Calculated properties

| compound | theory | remark | E_f(Sn_W) with μ_Sn from solid α-Sn and μ_W from solid W [eV] | E_segr from a like site at 4.4 Å depth to this site (negative if exothermic) [eV] |
|---|---|---|---|---|
| W(110) with one W atom 2.2 Å below the surface replaced by Sn | r²SCAN+rVV10 on rescaled rev-vdW-DF2 geometries | the same calculation in rev-vdW-DF2 missed its lab check on pure metals | 1.95 | 0.19 |